DFT results

detailed balance with unit sticking on rev-vdW-DF2 run on HI on Al-terminated Ni2Al3(10-11) (remark: this method missed its lab check on binding energies; some starts fell apart, so it may be short-lived) finished: log10 of the thermal desorption rate constant k_des in s⁻¹ at 200 °C = 10.2, log10 of the thermal desorption rate constant k_des in s⁻¹ at 300 °C = 10.9, log10 of the thermal desorption rate constant k_des in s⁻¹ at 400 °C = 11.4
detailed balance with unit sticking on optB88-vdW//rev-vdW-DF2 run on c-C(CH2CH3)CH2CH2CH2CH on RuAl(110) with mixed Al/Ru termination (remark: the same calculation in rev-vdW-DF2 missed its lab check on binding energies) finished: log10 of the thermal desorption rate constant k_des in s⁻¹ at 200 °C = 3.5, log10 of the thermal desorption rate constant k_des in s⁻¹ at 300 °C = 6.1, log10 of the thermal desorption rate constant k_des in s⁻¹ at 400 °C = 7.9